Simulation summary

An O atom (bonded to 2 Si at 1.63 Å with an angle of 131°; 4.9 Å from the defect's centre; 5.5 Å into the amorphous SiO2 from the interface) at an O vacancy (charge 0; 3.0 Å into the amorphous SiO2 from the interface) in a stack of a-SiO₂/a-InGaZnO₄ stack was studied in HSE06 ΔSCF (remark: atoms' shifts narrowly missed their lab check; one small model of the interface; includes this model's interface dipole), where its E_B − ⟨E_B⟩ for O 1s (average taken inside the amorphous InGaZnO₄ without the defect) equals 1.50 eV. Within HSE06 ΔSCF on r2SCAN geometries, the complex formed by sulfur substituting for oxygen and sulfur substituting for oxygen (SO–SO) in alpha-quartz silica (charge +2, atom: O with 2 Si at 1.58 to 1.64 Å, 3.1 Å from the defect) (remark: such values missed their lab check) is found to have a binding-energy shift of the O 1s photoemission peak from its position in the defect-free material of 2.06 eV. An O atom (neighbours Ga at 1.85 Å (which has 4 O), Ga at 1.94 Å (6 O), Ga at 1.96 Å (5 O); 3.19 Å from the defect) at an O vacancy holding one H (charge +1; as H on metal; the missing O was bonded to 1 In and 3 Ga; nearest metals Ga at 2.0 Å, In at 2.3 Å, Ga at 2.4 Å, Ga at 2.9 Å and In at 3.6 Å) in amorphous In-Ga oxide (In:Ga = 1:5) was studied in LAK ΔSCF on r2SCAN geometries (remark: not checked against measurements; a learned potential made the glass; without the cell's charged background, about 0.2 eV higher per unit of positive charge), where its O 1s core-level shift (CLS) from the mean O binding energy in the pristine film equals 0.26 eV. Within HSE06 ΔSCF on r2SCAN geometries, an O atom (of a hydroxyl; neighbours Ga at 2.06 Å (which has 5 O), In at 2.25 Å (5 O); H at 0.980 Å; 0.98 Å from the defect) at interstitial H (charge -1; as a hydroxyl; nearest metals Ga at 2.5 Å, In at 2.6 Å, Ga at 2.8 Å, In at 3.2 Å and In at 3.3 Å) in a-InGaO (In:Ga = 1:1) (remark: a learned potential made the glass; metals trap two of the electrons, and in HSE06 such forms are almost never as stable as charge +1; without the cell's charged background, about 0.2 eV higher per unit of positive charge) is found to have an O 1s core-level shift (CLS) from the mean O binding energy in the pristine film of 0.33 eV. An O atom (bonded to C, and to Rh of the surface) of intact adsorbed CF3COOH on bare (111)-oriented rhodium surface (coverage = 1.01/nm2) was studied in PBEsol ΔSCF on r2SCAN+rVV10 geometries (remark: not checked against measurements), where its ΔBE(O 1s) vs. O bonded to C in CF₃COOH(g) (adsorbate-free surface work function Φ added) equals -3.78 eV. Within RPBE ΔSCF on r2SCAN+rVV10 geometries, an O atom (bonded to 3 Co of the surface) of the adsorbed product of the step MoO2Cl2 → MoOCl2* + O* on bare (0001)-oriented cobalt surface (coverage = 1.19/nm2) (remark: not checked against measurements; the product may have lower forms) is found to have a ΔBE(O 1s) vs. O bonded to Mo in MoO₂Cl₂(g) (adsorbate-free surface work function Φ added) of -3.99 eV. An O atom (bonded to 1 Si at 1.60 Å and 1 Hf at 1.97 Å with an angle of 146°; 0.8 Å into the amorphous SiO2 from the SiO2/HfO2 interface nearest the channel's lower face) in a stack of HfO2/SiO2 on Si(001) (model 2) was studied in HSE06 ΔSCF (remark: atoms' shifts narrowly missed their lab check; one small model of the interface), where its ΔBE(O 1s) vs. the interior mean of the a-SiO₂ on the channel's top surface equals -1.70 eV. Within PBEsol ΔSCF on r2SCAN+rVV10 geometries, an O atom (in C4H9O; bonded to C, and to Si of the surface) of reacted butanal (turned into C4H9O (with H from the slab, on Si)) on Si₀.₅Ge₀.₅(100)-2×1 with 1 ML of H (one on every dimer atom) (coverage = 0.82/nm2) (remark: not checked against measurements; one random arrangement of the alloy; other products may be lower) is found to have a core-level O 1s binding-energy shift (relative to O bonded to C in gaseous butanal) of -2.02 eV. An O atom (bonded to 1 Si at 1.60 Å and 1 Al at 1.76 Å with an angle of 143°; 1.4 Å into the amorphous SiO2 from the interface) in a stack of a-Al₂O₃/a-SiO₂ stack was studied in PBEsol ΔSCF on HSE06 geometries (remark: atoms' shifts narrowly missed their lab check; one small model of the interface; includes this model's interface dipole), where its O 1s core-level shift with respect to the mean binding energy in the a-Al₂O₃ interior equals -0.58 eV, its initial-state O 1s core-level shift with respect to the average line position inside the a-Al₂O₃ equals -0.88 eV and its final-state screening component of the O 1s XPS shift from the mean line in the bulk-like region of the amorphous Al₂O₃ equals 0.30 eV. An O atom (bonded to C; one of 4 alike) of intact adsorbed Mo(CO)6 on clean NiSi(010) slab (Miller indices referred to the Pnma cell with b shortest) (coverage = 0.89/nm2) was studied in r2SCAN ΔSCF on r2SCAN+rVV10 geometries (remark: not checked against measurements; the thin slab distorts; the surface is metastable, as it has a lower form; at best metastable, as a reacted form is lower; a bond of the surface opens), where its O 1s binding energy plus the adsorbate-free surface's work function, minus the 1s binding energy of O bonded to C in gaseous hexacarbonylmolybdenum equals -2.34 eV, its initial-state part of the O 1s shift (relative to O bonded to C in gaseous hexacarbonylmolybdenum, after adding the adsorbate-free surface's work function) equals -0.20 eV and its final-state (screening) part of the O 1s shift (relative to O bonded to C in gaseous hexacarbonylmolybdenum, after adding the adsorbate-free surface's work function) equals -2.14 eV. An O atom (neighbours In at 2.06 Å (which has 5 O), In at 2.08 Å (6 O), In at 2.12 Å (6 O); 2.97 Å from the defect) at an O vacancy holding one H (charge -1; as H on metal; the missing O was bonded to 3 In and 1 Zn; nearest metals Zn at 1.6 Å, In at 2.1 Å, In at 2.2 Å, In at 3.6 Å and In at 3.7 Å) in amorphous multicomponent oxide with In, Ga and Zn cations in a mole ratio of 4:1:1 was studied in HSE06 ΔSCF on r2SCAN geometries (remark: not checked against measurements; a learned potential made the glass; it may ionize in a larger cell; metals trap two of the electrons, and in HSE06 such forms are almost never as stable as charge +1; includes a lasting rearrangement of the glass; without the cell's charged background, about 0.2 eV higher per unit of positive charge), where its O 1s core-level shift (CLS) from the mean O binding energy in the pristine film equals -0.50 eV. Within PBEsol ΔSCF on HSE06 geometries, an O atom (bonded to 1 Si at 1.64 Å and 2 Hf at 2.15 to 2.23 Å; 2.2 Å from the defect's centre; 0.1 Å into the amorphous SiO2 from the interface) at an O vacancy with added 2 H (charge 0; 0.3 Å into the amorphous SiO2 from the interface) in a stack of monoclinic-phase (001) HfO₂ on top of a-SiO₂ (remark: atoms' shifts narrowly missed their lab check; one small model of the interface; atoms move off their sites) is found to have an O 1s core-level shift relative to the same atom in the defect-free structure of -0.05 eV, an initial-state component of the O 1s CLS vs. the same atom in the defect-free cell of -0.03 eV and a final-state (screening) contribution to the O 1s binding energy shift relative to the same atom in the defect-free structure of -0.02 eV. An O atom (bonded to 2 Hf at 2.06 to 2.18 Å and 1 W at 2.09 Å; 2.0 Å from the defect's centre; 2.1 Å into the orthorhombic Hf0.5Zr0.5O2 from the electrode's outer plane that the polarization points away from) at an O vacancy (3.9 Å into the orthorhombic Hf0.5Zr0.5O2 from the electrode's outer plane that the polarization points away from) in a stack of orthorhombic Hf0.5Zr0.5O2 between W(001) electrodes with 6.0 more O per nm² was studied in LAK ΔSCF on r2SCAN geometries (remark: atoms' shifts narrowly missed their lab check; one small model of the interface; the stack has a lower, rebuilt form; includes a wider rearrangement of the stack; the shift's zero is unsure by a few tenths of an eV), where its core-level O 1s binding-energy shift (relative to the mean line 3 to 5.5 Å from the metal in the orthorhombic Hf0.5Zr0.5O2 without the defect) equals -0.66 eV. An O atom (bonded to H and C, and to Al of the surface) of intact adsorbed MeOH on clean AlN(10-10) (coverage = 1.08/nm2) was studied in PBEsol ΔSCF on r2SCAN+rVV10 geometries (remark: not checked against measurements; at best metastable, as a reacted form is lower), where its O 1s BE shift from O bonded to H and C in methanol vapor equals 0.67 eV. Within r2SCAN ΔSCF on r2SCAN+rVV10 geometries, an O atom (in AlClHO; bonded to H and Al; accepting an H bond from O) of the adsorbed product of the step O-AlCl2* + H2O → O-AlCl(OH)* + HCl (earlier: AlCl3 monomer binds at O-H and loses Cl as HCl) on hydroxylated α-Al₂O₃(0001) surface with 15.3 bridging OH groups per nm² (coverage = 0.73/nm2) (remark: not checked against measurements; the product may have lower forms) is found to have an O 1s binding energy shift relative to O bonded to 2 H in gas-phase H₂O of -4.65 eV, an initial-state contribution to the O 1s core-level shift relative to O bonded to 2 H in gas-phase H₂O of -2.24 eV and a screening contribution to the O 1s binding energy shift with respect to O bound to 2 H atoms in gaseous H₂O of -2.41 eV. An O atom (in C2F3O; bonded to C, and to Si of the surface) of reacted CF3COOH (split into OH (on Co and Si) and C2F3O (on Co and Si)) on clean CoSi₂(111) surface with Si–Co–Si trilayer termination (coverage = 0.91/nm2) was studied in r2SCAN ΔSCF on r2SCAN+rVV10 geometries (remark: not checked against measurements; other products may be lower), where its ΔBE(O 1s) vs. O bonded to C in CF₃COOH(g) (adsorbate-free surface work function Φ added) equals -2.39 eV, its O 1s BE shift, initial-state part (adsorbate-free surface WF added, reference: O bonded to C in gas-phase CF₃COOH) equals 1.53 eV and its final-state contribution to the O 1s core-level shift relative to O bonded to C in gas-phase CF₃COOH, with the work function of the adsorbate-free surface added equals -3.92 eV. Within r2SCAN ΔSCF, an O atom (of a hydroxyl; neighbours Zn at 1.99 Å (which has 5 O), In at 2.21 Å (6 O), In at 2.45 Å (6 O); H at 0.967 Å; 0.97 Å from the defect) at interstitial H (charge +1; as a hydroxyl; nearest metals Zn at 2.5 Å, Ga at 2.5 Å, In at 2.6 Å, In at 2.8 Å and In at 2.9 Å) in amorphous In-Ga-Zn oxide (In:Ga:Zn = 3:1:2) (remark: a learned potential made the glass; without the cell's charged background, about 0.2 eV higher per unit of positive charge) is found to have an O 1s core-level shift (CLS) from the mean O binding energy in the pristine film of 1.63 eV. Within PBEsol ΔSCF on r2SCAN+rVV10 geometries, an O atom (bonded to Mo, and to 2 Cu of the surface) of intact adsorbed MoO2Cl2 on bare (111)-oriented copper surface (coverage = 1.14/nm2) (remark: not checked against measurements; partly dissociated, with a bond stretched by over 18%; at best metastable, as a reacted form is lower) is found to have a ΔBE(O 1s) vs. O bonded to Mo in MoO₂Cl₂(g) (adsorbate-free surface work function Φ added) of -3.14 eV. Within r2SCAN ΔSCF, an O atom (neighbours In at 2.00 Å (which has 6 O), In at 2.09 Å (5 O), In at 2.10 Å (6 O); 3.38 Å from the defect) at an O vacancy holding one H (charge +1; as H on metal; the missing O was bonded to 2 In and 2 Zn; nearest metals In at 1.9 Å, Zn at 1.9 Å, In at 2.4 Å, Zn at 2.4 Å and Zn at 3.7 Å) in amorphous multicomponent oxide with In, Ga and Zn cations in a mole ratio of 2:1:3 (remark: not checked against measurements; a learned potential made the glass; without the cell's charged background, about 0.2 eV higher per unit of positive charge) is found to have an O 1s core-level shift (CLS) from the mean O binding energy in the pristine film of -0.55 eV. Within HSE06 ΔSCF on r2SCAN geometries, an O atom (neighbours Ga at 1.85 Å (which has 4 O), Ga at 1.87 Å (4 O), Zn at 2.14 Å (3 O), Zn at 2.31 Å (4 O); 2.53 Å from the defect) at an O vacancy (charge 0; the missing O was bonded to 1 Ga and 3 Zn; nearest metals Zn at 1.4 Å, Ga at 1.6 Å, Zn at 2.0 Å, Zn at 2.0 Å and Ga at 3.1 Å) in amorphous multicomponent oxide with In, Ga and Zn cations in a mole ratio of 1:3:2 (remark: not checked against measurements; a learned potential made the glass) is found to have an O 1s core-level shift (CLS) from the mean O binding energy in the pristine film of 0.50 eV. An O atom (bonded to 1 Al at 2.00 Å and 5 Ti at 2.23 to 2.38 Å; bonded to the added Al; in the electrode's outer plane) at Al on N's site (2.0 Å into the monoclinic ZrO2(010) from the electrode's outer plane) in a stack of monoclinic ZrO₂(010) sandwiched between TiN(001) electrodes with an excess of 5.5 O atoms/nm² was studied in PBEsol ΔSCF on r2SCAN geometries (remark: atoms' shifts narrowly missed their lab check; one small model of the interface; includes a wider rearrangement of the stack; atoms move off their sites; the shift's zero is unsure by a few tenths of an eV), where its O 1s CLS vs. the average BE 3–5.5 Å from the metal in defect-free m-ZrO₂(010) equals 0.34 eV, its O 1s ΔBE, initial-state part (ref. mean line 3–5.5 Å from the metal in defect-free m-ZrO₂(010)) equals 0.90 eV and its final-state contribution to the O 1s core-level shift relative to the average line 3 to 5.5 Å from the metal in defect-free monoclinic ZrO₂(010) equals -0.56 eV. An O atom (bonded to 1 H at 0.96 Å, 1 Ga at 1.85 Å and 1 Zn at 2.16 Å; bonded to the added H; 0.8 Å into the amorphous InGa3Zn2O8 from the interface) at interstitial H (charge +1; 0.7 Å into the amorphous InGa3Zn2O8 from the interface) in a stack of a-Al₂O₃/a-InGa₃Zn₂O₈ stack was studied in r2SCAN ΔSCF on HSE06 geometries (remark: atoms' shifts narrowly missed their lab check; one small model of the interface; includes a wider rearrangement of the stack), where its E_B − ⟨E_B⟩ for O 1s (average taken inside the amorphous InGa₃Zn₂O₈ without the defect) equals 1.36 eV. Within PBEsol ΔSCF on r2SCAN+rVV10 geometries, an O atom (in C9H24HfN3O3; bonded to H and O; donating an H bond to O) of the adsorbed product of the step O-Hf(NEtMe)3* + O3 → O-Hf(NEtMe)2(NMeCHMe-OOOH)* (earlier: Hf(NEtMe)4 binds at O-H and loses NEtMe as HNEtMe) on hydroxylated (-111) face of monoclinic-phase HfO₂ bearing 2.3 terminal and 2.3 bridging OH groups per square nanometer (coverage = 0.76/nm2) (remark: not checked against measurements; the product may have lower forms; less sure, as electrons probably drifted into a level that the hole pulls down) is found to have a ΔE_B(O 1s) relative to O-bound O in O₃ gas of -2.85 eV. An O atom (neighbours Ga at 1.85 Å (which has 4 O), Zn at 1.94 Å (4 O), In at 2.17 Å (5 O), In at 2.31 Å (5 O)) in a-InGaZnO₄ at a low density of 4.75 g/cm³ (quenched structure 4, no defects) was studied in HSE06 ΔSCF on r2SCAN geometries (remark: not checked against measurements; a learned potential made the glass), where its O 1s core-level shift (CLS) from the mean O binding energy in the pristine film equals 0.40 eV. Within r2SCAN ΔSCF, an O atom (neighbours Ga at 1.85 Å (which has 4 O), Ga at 1.86 Å (3 O), Ga at 1.95 Å (5 O); 2.91 Å from the defect) at an O vacancy holding one H (charge +1; as H on metal; the missing O was bonded to 3 Ga; nearest metals Ga at 1.7 Å, Ga at 2.5 Å, Ga at 2.6 Å, Ga at 3.6 Å and Ga at 3.6 Å) in glassy Ga₂O₃ (remark: not checked against measurements; a learned potential made the glass; includes a lasting rearrangement of the glass; without the cell's charged background, about 0.2 eV higher per unit of positive charge) is found to have an O 1s core-level shift (CLS) from the mean O binding energy in the pristine film of 0.31 eV. Within r2SCAN ΔSCF, sulfur substituting for oxygen (SO) in bixbyite indium oxide (charge +2, atom: O with 1 S at 1.68 Å and 2 In at 2.27 to 2.29 Å, 1.7 Å from the defect) (remark: such values missed their lab check) is found to have a binding-energy shift of the O 1s photoemission peak from its position in the defect-free material of 2.63 eV, an initial-state term of ΔE_B(O 1s) (defective minus perfect crystal) of 2.49 eV and a core-hole screening component of the oxygen 1s XPS chemical shift vs. the defect-free crystal of 0.14 eV. Within r2SCAN ΔSCF, the complex formed by an oxygen interstitial and an oxygen interstitial (Oᵢ–Oᵢ) in monoclinic HZO (HfZrO₄) [Pc, No. 7] (polar orthorhombic phase, Hf and Zr in alternate (001) planes, charge +2, on the O site with 2 Hf at 2.04 to 2.13 Å and 1 Zr at 2.17 Å and the O site with 2 Zr at 2.04 to 2.16 Å and 1 Hf at 2.13 Å, atom: O with 1 O at 1.47 Å, 1 Hf at 2.04 Å and 1 Zr at 2.19 Å, part of the defect) (remark: such values missed their lab check) is found to have an O 1s core-level shift with respect to the site-averaged pristine bulk value of 2.70 eV, an O 1s BE shift due to initial-state effects, relative to the pristine bulk value averaged over O sites of 2.60 eV and a screening contribution to the O 1s binding-energy shift vs. the oxygen site average in the pristine crystal of 0.10 eV. Within r2SCAN ΔSCF on HSE06 geometries, an O atom (bonded to 2 Al at 1.84 to 1.92 Å and 1 Zr at 2.10 Å; 2.2 Å from the defect's centre; 0.4 Å into the amorphous Al2O3 from the interface) at an O vacancy (charge +2; 0.6 Å into the amorphous ZrO2 from the interface) in a stack of a-ZrO₂/a-Al₂O₃ stack (remark: atoms' shifts narrowly missed their lab check; one small model of the interface; includes a wider rearrangement of the stack; includes this model's interface dipole) is found to have an E_B − ⟨E_B⟩ for O 1s (average taken inside the amorphous ZrO₂ without the defect) of 2.13 eV. An O atom (neighbours In at 2.12 Å (which has 6 O), In at 2.13 Å (6 O), In at 2.15 Å (6 O), In at 2.57 Å (5 O)) in a-InZnO (In:Zn = 1:1) (quenched structure 2, no defects) was studied in LAK ΔSCF on r2SCAN geometries (remark: not checked against measurements; a learned potential made the glass), where its O 1s core-level shift (CLS) from the mean O binding energy in the pristine film equals -0.39 eV. Hydrogen in an interstitial position (Hᵢ) in monoclinic zirconia [P2₁/c, No. 14] (charge +1, atom: O with 1 H at 0.98 Å, 3 Zr at 2.21 to 2.30 Å and 1 O at 2.61 Å, 1.0 Å from the defect) was studied in r2SCAN ΔSCF (remark: such values missed their lab check; r2SCAN's shift here is over 25% off that measured for like bonds), where its oxygen 1s core-electron binding energy minus its value at the same site in the defect-free lattice equals 2.41 eV, its O 1s core-level shift with respect to the site-averaged pristine bulk value equals 2.19 eV, its O 1s initial-state CLS vs. the equivalent site in defect-free bulk equals 1.63 eV and its final-state contribution to the O 1s core-level shift relative to the same site in the perfect crystal equals 0.78 eV. Within HSE06 ΔSCF on r2SCAN geometries, an O atom (of a hydroxyl; neighbours Zn at 2.03 Å (which has 4 O), Zn at 2.11 Å (5 O), In at 2.28 Å (5 O); H at 1.002 Å; 1.0 Å from the defect) at interstitial H (charge +1; as a hydroxyl; nearest metals Zn at 2.4 Å, Zn at 2.5 Å, Zn at 2.7 Å, Ga at 2.9 Å and In at 2.9 Å) in amorphous multicomponent oxide with In, Ga and Zn cations in a mole ratio of 1:3:6 (remark: a learned potential made the glass; without the cell's charged background, about 0.2 eV higher per unit of positive charge) is found to have an O 1s core-level shift (CLS) from the mean O binding energy in the pristine film of 1.40 eV. An O atom (neighbours Ga at 1.84 Å (which has 4 O), Ga at 1.90 Å (5 O), Zn at 1.96 Å (5 O)) in amorphous In-Ga-Zn oxide (In:Ga:Zn = 2:1:2) (defect-free, quenched sample 3) was studied in LAK ΔSCF on r2SCAN geometries (remark: not checked against measurements; a learned potential made the glass), where its O 1s core-level shift (CLS) from the mean O binding energy in the pristine film equals -0.14 eV.